First-principles data

formula; space group; system; functional; remark; result
clean Cu(111); -; "reaction Ru(EtCp)2 → C14H17Ru* + H* (by C-H scission; Ru(EtCp)2 = bis(ethylcyclopentadienyl)ruthenium) at a full inhibitor layer of butanethiol (bound by BuSH → C4H9S* + ½ H2; 6.1 per nm²), less one molecule per cell,, in-plane cell area 1.48 nm²"; rev-vdW-DF2//r2SCAN+rVV10; not checked against measurements; ΔE_r for forming the adsorbed products from the non-interacting reactants 1.38 eV
single SnSe sheet adopting the SnS crystal structure; -; at +2% strain along the zigzag axis with the other axis held, in a form with the polar displacement turned along the zigzag axis, on the polar form's lattice; DFT-PBEsol; "not checked against measurements; the polar form is unstable"; energy relative to the polar phase -3.49 meV per 4-atom cell
gas-phase dissociative ionization e⁻ + RuCp → Ru + Cp⁺ + 2 e⁻; -; -; B2GP-PLYP-D3(BJ)//ωB97X-D3(BJ); "not checked against measurements; an atom's spin-orbit lowering may be too small"; thermochemical threshold E_th(0 K) 11.61 eV
clean Si(001)-2x1 with its in-plane lattice constant changed by +1.5%; -; reaction AsH3(g) → AsH2* + H* (dissociative adsorption) at the two atoms of one dimer (bare Si and bare Si), in-plane supercell area 2.44 nm²; transition-state theory on HSE06-D3(BJ)//r2SCAN+rVV10; r2SCAN+rVV10 missed its lab check on barriers; "log10 of the surface reaction rate constant in s⁻¹, starting from the adsorbed state, at 400 °C 8.6; log10 of the surface reaction rate constant in s⁻¹, starting from the adsorbed state, at 600 °C 9.5; log10 of the surface reaction rate constant in s⁻¹, starting from the adsorbed state, at 800 °C 10.1; log10 of the surface reaction rate constant in s⁻¹, starting from the adsorbed state, at 1000 °C 10.5"
GeF₄(NH₃)(g) dissociating to GeF₄(g) and NH₃(g); -; -; B2GP-PLYP-D3(BJ)//ωB97X-D3(BJ); not checked against measurements; energy required to break the bond at T = 0 K 0.70 eV
interstitial H inside the layer in free-standing monolayer 2H-WS2; -; -; dielectric-dependent range-separated hybrid r2SCAN; "depends on the cell's size; the same atoms are lower as another defect; such values missed their lab check"; "(−/0) charge transition level above the VBM 2.81 eV; (−/0) charge transition level below the CBM 0.11 eV; Fermi-level position of the 0/-1 charge-state transition, with the vacuum level as zero -3.62 eV"
Pt3Ge2; Cmcm; r2SCAN structure, axes a < c < b; LAK; -; average Fermi velocity 7.63 ×10⁵ m/s
bare W(110); -; "reaction Hf(OiPr)4 → C12H27HfO4* + H* (by C-H scission; Hf(OiPr)4 = tetraisopropoxohafnium) at a full inhibitor layer of (dimethylamino)trimethylsilane (bound by SiMe3(NMe2) → SiC5H14N* + ½ H2; 2.0 per nm²), 1.48 nm² cell"; optB88-vdW//r2SCAN+rVV10; "not checked against measurements; an unconfirmed saddle; the inhibitors move aside, over an unknown barrier"; "apparent activation energy relative to the separated reactants 0.35 eV; transition-state energy relative to the adsorbed state 1.44 eV; inhibitor-induced shift in transition-state energy (inhibited minus uninhibited surface, each at its best site) 3.22 eV"
Si0.5Ge0.5(100)-(2×1), with one H on each dimer atom; -; etch step F2(g) → F (on a further Si) + F (on the site's own Si), with the surface's Ge-Si (the named bond) parted (the first reaction of F2 near the Si-Ge back bond of (*Ge)2(*GeH)SiH), at a site with one Ge that starts bonded to Si at 2.39, Si at 2.40, Si at 2.44 and Ge at 2.45 Å, 1.22 nm² cell; HSE06-D3(BJ)//r2SCAN+rVV10; "its k-points omit Γ, so the gap may be too wide; one random arrangement of the alloy"; "calculated pre-reaction bandgap of the thin slab with surface states 2.07 eV; highest occupied level of the slab relative to the vacuum level before reaction -5.27 eV; pre-reaction lowest unoccupied energy level of the slab with respect to vacuum -3.20 eV; calculated post-reaction thin-slab bandgap (products adsorbed, surface states included) 1.71 eV"
reaction Rh(Cp)* → Rh* + (Cp)* on Rh(111); -; -; rev-vdW-DF2; "this method missed its lab check; DFT didn't follow the whole path"; transition-state energy relative to the adsorbed reactant 0.71 eV
gaseous MoMeCl3⁻; -; quartet, anion of: trichloro(methyl)molybdenum; ωB97X-D3(BJ); -; largest Cl–Mo–Cl bond angle 147 °
isolated system of one neutral strontium atom and one neutral lead atom; -; b = 0 trajectory on the lowest electronic state found, as a function of relative translational energy; scalar-relativistic MP2; not checked against measurements; "minimum interatomic separation R_min in a collision at 300 eV 0.989 Å; minimum interatomic separation R_min in a collision at 1000 eV 0.734 Å; minimum interatomic separation R_min in a collision at 3000 eV 0.531 Å"
gaseous TaCl3(OMe)⁻; -; singlet, anion of: trichloro(methoxo)tantalum; r2SCAN-D4//ωB97X-D3(BJ); -; relative electronic energy of the triplet (singlet = 0) 0.19 eV
gaseous FeI2(CO)2⁺; -; quartet, rearranged, cation of: dicarbonyldiiodoiron; r2SCAN-D4//ωB97X-D3(BJ); -; E(sextet) − E(quartet) 0.21 eV
gas-phase reaction Zn(C2H5)I → ZnHI + C2H4; -; -; rev-vdW-DF2//PBE0-D3(BJ); the same calculation in ωB97M-V missed its lab check on main-group barriers; activation enthalpy of an individual reaction step at 298 K 197.2 kJ/mol
SrTiO₃ (perovskite, 8 f.u. cell, 1 In in place of Ti, 1 F in place of O); -; most stable configuration found, fully relaxed, P1 symmetry, pseudocubic a ≤ b ≤ c; r2SCAN+rVV10; "not checked against measurements; omits the quantum motion that keeps real SrTiO3 non-polar; includes local shifts around the defects"; "average polar displacement of Ti along a 0.055 Å; mean polar off-centring of titanium along the b axis 0.041 Å; average polar displacement of Ti along c 0.058 Å"